GeSiC₂ in P6₃mc
functional: DFT-PBEsol
energy measured from that of the P3m1 ordering with an unlike-pair fraction of 25%: -6.708 meV atom⁻¹